DFT results

Q: What does DFT (r2SCAN) give for a free-standing 1.85 nm thick (0001) film of hexagonal tungsten monocarbide (P-6m2) (13-atomic-layer slab, W termination on both surfaces, 300 K, current ∥ [11-20]) (remark: not checked against measurements)?
A: The ballistic conductance divided by width (G_b/W) is 7.85 G₀/nm, the area-normalized ballistic conductance is 0.329 ×10¹⁵ S/m², the per-area ballistic conductance ratio (G/A)/(G/A)_bulk is 1.25 and the conductivity normalised by its bulk value at the same constant τ is 1.25.

Task: estimate the RPBE on rescaled PBEsol geometries result for the step along [1-11] on the (110) surface of cubic nickel monoaluminide (Pm-3m) (non-reconstructed (5 4 -1) vicinal slab, 1 ML step height, 10.5 Å terrace width) (remark: such dipoles came out smaller than the few measured ones).
Answer: step dipole moment per repeat unit (positive when it reduces the work function) 0.170 D

Task: estimate the optB88-vdW//rev-vdW-DF2 result for the reaction Ru(CO)5(g) + 2 [Al(CH3)2Cl]2(g) → RuAl2(s) + 2 Al(CH3)Cl2(g) + 5 CO(g) + 6 CH3(g) (remark: this method missed its lab check, putting depositions too far uphill).
Answer: ΔE_rxn (electronic) 15.08 eV, reaction free energy ΔG(T = 200 °C, p_i = 1 bar for each gas) 7.34 eV, reaction free energy ΔG(T = 300 °C, p_i = 1 bar for each gas) 5.92 eV and reaction free energy ΔG(T = 400 °C, p_i = 1 bar for each gas) 4.52 eV

Q: What does DD-RSH-CAM + a hydrogenic model with r²SCAN's band mass give for carbon at an interstitial site in α-antimony tritelluride (remark: an unsure finite-size correction; a lower state may be missing; spin-orbit coupling matters here, and is left out; this method missed its lab check)?
A: The (0/−) CTL above the VBM is 0.00 eV, the (0/−) CTL below the CBM is 0.28 eV, the (−/2−) CTL above the VBM is 0.00 eV and the (−/2−) CTL below the CBM is 0.28 eV.